Computed values

A N–Li defect pair (N(O)–Li(i)) in wurtzite ZnO (charge +1, spin 1/2, about Cs symmetry) was studied in HSE, where its total spin population on the Li atoms equals 0.00 electrons, its total spin population on the N atoms equals 0.73 electrons, its total spin population on the O atoms equals 0.16 electrons and its total spin population on the Zn atoms equals 0.10 electrons.

A N–Li defect pair (N(O)–Li(i)) in low quartz (SiO2) (charge +1, spin 1/2, about C1 symmetry) was studied in DD-PBE0 on HSE06 geometries, where its total spin population on the Li atoms equals 0.00 electrons, its total spin population on the N atoms equals 0.90 electrons, its total spin population on the O atoms equals 0.09 electrons and its total spin population on the Si atoms equals 0.01 electrons.